Computed values

Hf1 In1 N3 Zn1 (#186)
functional: DFT (r2SCAN)
volume: 13 A^3/atom

Fe6 Mn2 Ta1 (#148)
functional: DFT (r2SCAN)
rigidity modulus: 60 GPa
Young's modulus of elasticity: 159 GPa